crystal; symmetry; method; result
CoFe₅Pt₂; I4/mmm; r2SCAN meta-GGA; "site moments (Co) 2.01 μB; site moments (Pt) 0.46 μB"
PbB2S4; Cccm; r2SCAN meta-GGA; "theoretical least direct gap 2.45 eV; theoretical band gap with spin-orbit coupling 1.92 eV"
thortveitite-type Ca2As2O7; C2/m; r2SCAN meta-GGA; "elastic constant (C11) 169 GPa; elastic constant (C12) 50.4 GPa; elastic constant (C13) 65.0 GPa; elastic constant (C22) 122 GPa; elastic constant (C23) 80.4 GPa; elastic constant (C33) 124 GPa"
LiPa₅Se₈; I4̄; r2SCAN meta-GGA; states at Fermi level with spin-orbit coupling 0.95 per eV per atom
AgBiS₃Sr; P2₁/m; r2SCAN shifted to the HSE06 gap + spin-orbit coupling; "theoretical onset above band gap 0.50 eV; onset of direct absorption at 10 per μm 2.41 eV; direct absorption at 589 nm 3.9 per μm; efficiency of an ideal solar cell 0.5 μm thick by direct absorption 20.3 %"
Ba₆In₅Mg; Cmmm; r2SCAN meta-GGA; "shear modulus 14.0 GPa; Young's modulus 34.7 GPa; Poisson ratio 0.24; density 4.99 g/cm³; hydrostatic bulk modulus 22.6 GPa; universal anisotropy index 1.7"
K2OsBr6; C2/m; r2SCAN+rVV10; sizes of spin moments (with spin-orbit coupling, Os) 1.13 μB
CNbTaTe₂; P3m1; HSE06 hybrid DFT; theoretical band gap 0.00 eV
Mg2CoB6; Pbam; r2SCAN meta-GGA; "permittivity at 633 nm (ε1) 10; permittivity at 633 nm (ε2) 13"
NiO₉Se₃; Cc; r2SCAN+U; "shear modulus 18.0 GPa; Young's modulus 46.4 GPa; Poisson ratio 0.29; density 3.91 g/cm³; hydrostatic bulk modulus 36.3 GPa; universal anisotropy index 0.96"
Sr2Pt4Si3Sb; P-4m2; r2SCAN meta-GGA; "states at the Fermi level per eV per atom of its element (Sr 4d) 0.35; states at the Fermi level per eV per atom of its element (Pt 5d) 0.28; states at the Fermi level per eV per atom of its element (Si 3p) 0.42; states at the Fermi level per eV per atom of its element (Sb 5s) 0.065; states at the Fermi level per eV per atom of its element (Sb 5p) 0.26"
AlGaSc; P6̄m2; r2SCAN meta-GGA; "field gradient Vzz (Sc) -2.57 ×10²¹ V/m²; field gradient's asymmetry (Sc) 0.00; quadrupole coupling size (Sc) 13.7 MHz; highest NQR line (Sc) 2.93 MHz; field gradient Vzz (Ga) 6.73 ×10²¹ V/m²; field gradient's asymmetry (Ga) 0.00"